DFT results

A Ga atom (bonded to 4 O at 1.84 to 1.89 Å) (the higher in coupling of 2 such) in amorphous Ga2O3 (defect-free, quenched sample 7) was studied in r²SCAN (remark: such values missed their lab check; a learned potential made the glass), where its quadrupole interaction constant C_Q of the ⁷¹Ga nucleus equals 19.7 MHz and its electric field gradient asymmetry parameter equals 0.83.
A boron–lanthanum defect pair (B_{Si}–La_{Hf}) in HfSiO4 (#141) (in its lowest form at each charge) was studied in DD-r²SCAN (remark: the pair may not be bound; not checked against measurements), where its (2−/1−) CTL above the VBM equals 2.59 eV, its rate of change with pressure of E_T − E_V for the (-1/-2) level equals 6 meV/GPa and its pressure derivative of the (-1/-2) level depth below the conduction-band minimum equals 18 meV/GPa.
Si on Al's site next to a vacancy of N in wurtzite AlN (P63mc) (charge +1, spin 1/2, about Cs symmetry, nucleus: Al with 3 N at 1.87 to 1.89 Å, 3.2 Å from the atom with the most spin) was studied in DD-PBE0 on HSE06 geometries (remark: the isotropic part lacks core polarization), where its isotropic ²⁷Al HFCC equals 62.8 MHz and its ²⁷Al dipolar hyperfine coupling b (A_∥ = a_iso + 2b) equals 7.52 MHz.
BH3* on Ru(0001) bearing 3.1 pre-adsorbed N,N′-dimethylacetamidinate (Me-amd) ligands per nm² (1.59 nm² cell, Me-amd: N,N'-dimethylacetamidinate) was studied in RPBE//rev-vdW-DF2 (remark: the same calculation in rev-vdW-DF2 missed its lab check on clean surfaces; the clean surface's cell may differ in width), where its adsorption energy relative to that on the clean surface (positive = destabilized) equals 0.61 eV.
Within ωB97M-V/SMD//B3LYP-D4, aqueous Si-O scission with HF2⁻ as the etching species (SiF3-OSiH3 cluster for SiO2) (no further explicit waters, etchant at 1 mol/L, associative path) (remark: this method missed its lab check; no saddle was found, so a constrained structure stands in for it; with so few waters the separated reactants lie too high, so the etchant seems too reactive) is found to have a Gibbs free energy of the first transition state (Si-F bond formation) relative to the separated reactants at 25 °C of 17.9 kJ mol⁻¹.
Cl on C's site next to N on C's site in 4H-SiC (P63mc) (4H polytype, charge -1, spin 1/2, on the hexagonal site of C and the hexagonal site of C, about C1 symmetry, nucleus: Si with 4 C at 1.88 to 1.90 Å, 2.68 Å from the atom with the most spin) was studied in r²SCAN on HSE06 geometries, where its net spin within the atom's Voronoi cell equals 0.060 electrons.
Yttrium-vacancy-assisted migration of yttrium-site indium in cubic Y2O3 (#206) (path: the lowest for long-range travel, charge -3) was studied in r²SCAN (remark: a rival form or path lies close; not checked against measurements), where its migration barrier at a hydrostatic volumetric strain of -1.5% equals 2.420 eV, its migration barrier at a hydrostatic volumetric strain of +1.5% equals 2.430 eV, its migration energy at -2% biaxial strain in the (001) plane for the most favorable orientation equals 2.143 eV, its migration energy at +2% biaxial strain in the (001) plane for the most favorable orientation equals 2.158 eV, its migration energy at -1% strain under uniaxial stress along [110], most favorable orientation equals 2.392 eV and its migration energy at +1% strain under uniaxial stress along [110], most favorable orientation equals 2.360 eV.
The band of the Al-Cl stretch of Cl bonded to Al and Mo (mixed with the antisymmetric Mo-Cl stretch of Cl bonded to Al and Mo; Al-Mo stretch of Mo bonded to four Al and four Cl; 3 modes per cell) at the reacting site before the step MoCl4* → MoCl3* + Cl* (earlier: MoCl5 dissociates at its bond to Cl) on bare Al(111) surface (1.1 nm² cell) was studied in GGA-PBEsol (remark: not checked against measurements), where its integrated IR absorption intensity per cell, polarised along the surface normal equals 11 km/mol.